DFT results

single adatom of Ru on the Cu(100) substrate capped with one pseudomorphic Ni layer
functional: PBEsol
remark: the adatom is metastable, as it's lower once it enters or rearranges the surface; the added element's arrangement is assumed
distance to the nearest Ni atom (at its lowest site): 2.31 Å
height above the clean surface's outermost atom (at its lowest site): 1.31 Å
Bader charge (at its lowest site): -0.05 e
magnitude of its Hirshfeld spin moment (at its lowest site): 1.64 μB

Ru adatom on Ni(100)
functional: RPBE
distance to the nearest Ni atom (at its lowest site): 2.39 Å
height above the clean surface's outermost atom (at its lowest site): 1.61 Å
Bader charge (at its lowest site): -0.03 e
magnitude of its Hirshfeld spin moment (at its lowest site): 2.15 μB